{"compound": "bixbyite In2O3(111) fluorinated to 3.4 bridge-bonded F atoms nm⁻²", "system": "C atom (in C5HF6O2; bonded to H and 2 C) of reacted hexafluoroacetylacetone (enol) (split into C5HF6O2 (on In) and H (on O)), areal coverage of 0.56 per square nanometer", "method": "r2SCAN ΔSCF on r2SCAN+rVV10 geometries", "remark": "not checked against measurements; other products may be lower", "C 1s binding energy minus that of C attached to H and 2 C in gas-phase hexafluoroacetylacetone [eV]": -1.33, "initial-state part of the C 1s shift (relative to C bonded to H and 2 C in gaseous Hhfac) [eV]": -0.10, "final-state (screening) part of the C 1s shift (relative to C bonded to H and 2 C in gaseous Hhfac) [eV]": -1.23}
{"compound": "tetragonal SrTiO3", "space_group": "I4/mcm", "system": "Co_Ti defect, charge +1, spin 1, about C1 symmetry, nucleus: O with 1 Co at 1.76 Å, 1 Ti at 2.25 Å and 4 Sr at 2.68 to 2.81 Å, 1.76 Å from the atom with the most spin", "method": "PBEsol on HSE06 geometries", "remark": "a lower, rearranged state exists; some of the distortion may be the host's own", "isotropic ¹⁷O hyperfine constant A_iso [MHz]": -6.37, "anisotropic ¹⁷O hyperfine coupling constant b (A∥ = a + 2b) [MHz]": 13.6, "quadrupolar coupling constant χ of oxygen-17 [MHz]": -3.99, "N↑ − N↓ in the atom's Voronoi cell [electrons]": 0.338}
{"compound": "W substituting for Zn, with H added, near the a-Al2O3/a-InGaZn4O7 interface", "system": "in the amorphous Al2O3, 0.0 Å away from interface 1", "method": "r2SCAN", "remark": "one site in one model; the glass itself may hold the carrier; the passivant doesn't stay bonded at the defect; its depth differs with its charge; the same calculation in HSE06 missed its lab check", "thermodynamic transition level ε(+5/+4) relative to the valence band maximum of amorphous InGaZn4O7 [eV]": 1.14}
{"compound": "HfO2(001) (monoclinic, hydroxylated, bridging OH at 7.6 nm⁻²)", "system": "N atom (bonded to 2 C and Hf; one of 2 alike) of intact adsorbed Hf(NMe2)4, areal coverage of 0.95 per square nanometer", "method": "PBEsol ΔSCF on r2SCAN+rVV10 geometries", "remark": "not checked against measurements; at best metastable, as a reacted form is lower", "N 1s core-electron binding energy shift (ΔCEBE) relative to N coordinated by 2 C and one Hf in the free TDMAH molecule [eV]": -0.30}
{"compound": "HfN", "space_group": "Fm-3m", "system": "Br_i defect, lowest-energy site, kick-out configuration: Br on N site with the N atom ejected, Br coordinated by 4 N and 6 Hf, host N off lattice sites", "method": "r2SCAN", "lowest of the three local vibrational mode energies of Br (host atoms fixed) [meV]": 33, "Br vibrational energy ħω (middle of three modes, frozen host lattice) [meV]": 33, "highest vibrational mode energy ħω of Br (host atoms fixed) [meV]": 35}
{"compound": "the reaction cyclo[C(CH3)(SiI3)CHCHCHCH]* → (MeCp)* + SiI3* on Si-terminated ZrSi2(021) (axes c < a < b)", "method": "optB88-vdW//rev-vdW-DF2", "remark": "the same calculation in rev-vdW-DF2 missed its lab check", "reaction barrier measured from the adsorbed reactant [eV]": 0.95, "transition-state energy relative to the gas-phase reactant [eV]": -0.36}
{"compound": "the gas-phase ion-pair formation e⁻ + ZrCp(OH)2 → ZrCp(OH)⁺ + OH⁻ + e⁻", "method": "CCSD(T)//ωB97X-D3(BJ)", "remark": "not checked against measurements", "thermochemical threshold at 0 K [eV]": 9.59}
{"compound": "zircon-type HfSiO4", "system": "La_Hf defect, charge 0, spin 1/2, about C1 symmetry, nucleus: Si with 4 O at 1.61 to 1.66 Å, 2.85 Å from the atom with the most spin", "method": "r2SCAN on HSE06 geometries", "remark": "the defect's images may have set the spin's place; the isotropic part lacks core polarization", "²⁹Si isotropic hf coupling (Axx + Ayy + Azz)/3 [MHz]": 13.2, "²⁹Si anisotropic hyperfine parameter b (with A∥ = a + 2b) [MHz]": -0.50}
{"compound": "SiO2(101) (α-cristobalite, 4.9 single silanols/nm²)", "system": "gain peak (mostly the antisymmetric C-H stretch of CH3 bonded to N) in the infrared difference spectrum (after less before, reacting groups only, field normal to the surface, 20 cm-1 line width) of the step Mg-O-H* + Hf(NMe2)4 → Mg-O-Hf(NMe2)3* + HNMe2 (earlier: MgCp2 binds at O-H and loses Cp as CpH, then H2O replaces the grafted group's Cp with OH, releasing CpH), 1.6 nm² supercell", "method": "r2SCAN+rVV10", "remark": "not checked against measurements; other bonds also changed, which the equation doesn't show; the product may have lower forms", "IR intensity gain per cell, expressed as a single line of equal peak height [km/mol]": 54}
{"compound": "reaction (Cp)* → cyclo[CCHCHCHCH]* + H* on Al-terminated RuAl(100) precovered with 3.7 I per nm²", "system": "1.07 nm² surface supercell", "method": "r2SCAN+rVV10//rev-vdW-DF2", "remark": "not checked against measurements", "reaction energy for separately adsorbed reactants and products [eV]": 0.57}
{"compound": "In-Ga-Zn oxide (amorphous, 1:3:2 metal atomic ratio)", "system": "Ga atom (bonded to 4 O at 1.79 to 1.88 Å), quenched sample no. 6, free of defects", "method": "LAK on r2SCAN geometries", "remark": "such values missed their lab check; a learned potential made the glass", "⁷¹Ga quadrupole coupling constant (C_Q) [MHz]": 18.8}
{"compound": "gaseous LaCp2(SiH3)", "system": "name: bis(cyclopentadienyl)(silyl)lanthanum", "method": "ωB97M-V without VV10//ωB97X-D3(BJ)", "remark": "not checked against measurements", "average static electronic dipole polarizability [Å³]": 27.8}
{"compound": "In-Ga-Zn oxide (amorphous, 4:2:3 metal atomic ratio)", "system": "O atom (bonded to 3 In and 1 Ga; 3.40 Å from the defect) at an O vacancy with one H 3.4 Å away (charge -1; as H on metal; the missing O was bonded to 1 In, 1 Ga and 2 Zn; the metals nearest to the vacant site are In at 1.4 Å, In at 2.1 Å, In at 2.1 Å, Zn at 3.0 Å and Ga at 3.4 Å)", "method": "HSE06 on r2SCAN geometries", "remark": "such values missed their lab check; a learned potential made the glass; metals trap two of the electrons, and in HSE06 such forms are almost never as stable as charge +1; the sign means little, as η is near 1", "¹⁷O C_Q [MHz]": -1.50}
{"compound": "gas-phase dissociative electron attachment e⁻ + CrCp(CO)(NO) → CrCp(CO)⁻ + NO", "method": "PBE0-D3(BJ)//ωB97X-D3(BJ)", "remark": "not checked against measurements; a structure keeps a stray imaginary mode", "thermochemical threshold at 0 K [eV]": 1.69}
{"compound": "Fe substituting for In, with H added, near the a-HfO2/a-In2O3 interface", "system": "in the amorphous In2O3, 3.0 Å away from interface 1", "method": "r2SCAN", "remark": "one site in one model; a metastable level in HSE06; the glass itself may hold the carrier; not checked against measurements", "thermodynamic transition level ε(+2/+1) relative to the valence band maximum of amorphous In2O3 [eV]": 1.12}
{"compound": "α-AlF3", "space_group": "R-3c", "system": "S_F defect", "method": "r2SCAN", "Bader charge of the S atom in charge state +3 [e]": 1.31}
{"compound": "anatase TiO2:In,Ta (1 In and 1 Ta at Ti sites, 16-formula-unit cell)", "system": "lowest-energy ordering among those searched, stress-free, space group Pm, ideal anatase axes with a ≤ b, single domain at 0 K, strain fixed", "method": "PBEsol", "remark": "the same calculation in r2SCAN+rVV10 missed its lab check; functionals disagree on whether it's polar; the cell is polar, so this may be a frozen ferroelectric's response", "mean static relative permittivity": 57.3, "static dielectric constant along a": 69.3, "zero-frequency dielectric constant for E ∥ b": 75.8, "zero-frequency relative permittivity for E ∥ c": 26.7}
{"compound": "K on Mo's site in amorphous MoN", "system": "mean over sites", "method": "PBEsol on r2SCAN geometries", "remark": "not checked against measurements; a learned potential made the glass", "site-substitution energy against elemental bulk K and Mo [eV]": 3.19}
{"compound": "wurtzite BeO", "space_group": "P63mc", "system": "Li on Be's site next to interstitial H, charge 0, Cs symmetry, atom: the defect's Li, with 1 H, 4 O and 3 Be as neighbours", "method": "r2SCAN", "maximum eigenvalue of the atom's 3×3 on-site Hessian block (all other atoms frozen) [eV/Å²]": 15.5, "intermediate principal value of the onsite force-constant tensor Φii (all other atoms clamped) [eV/Å²]": 13.6, "minimum principal value of the onsite force-constant tensor Φii (all other atoms clamped) [eV/Å²]": 9.39}
{"compound": "bare CoSi2(111), ending in a Si-Co-Si trilayer", "system": "ordered monolayer of the amine C6H7N (R-NH2 → RNH2*, R = phenyl), coverage 4.1 molecules nm⁻², 2 per surface cell", "method": "rev-vdW-DF2", "remark": "not checked against measurements; not every molecule is bonded to the surface", "SAM formation energy per molecule vs the unfunctionalized surface and gas-phase precursor (negative if exothermic) [eV]": -0.89, "reaction energy per unit area relative to the uncoated surface and gas-phase molecules (negative = favorable) [eV/nm²]": -3.6}
{"compound": "single CuInP2S6-type layer of AgAlP2S6", "system": "P↑, relaxed from a polar initial configuration", "method": "LDA", "remark": "not checked against measurements; it has no polar well", "in-plane lattice constant [Å]": 5.921, "separation of the two outermost atomic planes [Å]": 3.21, "electrostatic potential difference (top vacuum minus bottom vacuum) [V]": 0.000}
{"compound": "Pca2₁ ZrO2 with 6.25% Ho on cation sites, compensated by vacancies on 1.56% of O sites", "system": "zero stress, one Zr30Ho2O63 special quasirandom structure (SQS)", "method": "PBEsol", "remark": "not checked against measurements", "isotropic aggregate bulk modulus, (KV + KR)/2 [GPa]": 203, "G_VRH [GPa]": 95}
{"compound": "amorphous In-Zn oxide (In:Zn = 1:2)", "system": "O atom (bonded to 1 In and 3 Zn at 1.96 to 2.17 Å), defect-free, quenched sample 6", "method": "r2SCAN with semicore states", "remark": "such values missed their lab check; a learned potential made the glass", "¹⁷O C_Q [MHz]": -1.16}
{"compound": "Al-on-Zr substitutional defect near the amorphous ZrO2/amorphous Al2O3 heterointerface", "system": "a-ZrO2 side, 1.3 Å from interface 1, site with 7 O nearest neighbors", "method": "TASK", "remark": "one site in one model; a metastable level in HSE06; involves a charge at which the stack's own anions bond to each other; not converged with the cell's size; the same calculation in HSE06 missed its lab check", "thermodynamic transition level ε(+1/0) relative to the valence band maximum of amorphous ZrO2 [eV]": 1.52}